Within LAK on r2SCAN geometries, an O atom (neighbours In at 2.11 Å (which has 4 O), In at 2.14 Å (4 O), In at 2.20 Å (5 O), In at 2.32 Å (6 O); 3.58 Å from the defect) at an O vacancy holding one H (charge 0; as H on metal; the missing O was bonded to 2 In and 1 Zn; nearest metals In at 1.8 Å, In at 1.9 Å, Zn at 2.2 Å, Zn at 2.5 Å and In at 3.5 Å) in amorphous InGaZnO4 of low density (5.24 g/cm³) (remark: a learned potential made the glass; this form is never the stable one in HSE06) is found to have a net s spin on the atom (in its PAW sphere) of 0.004 electrons and a net p spin on the atom (in its PAW sphere) of 0.042 electrons.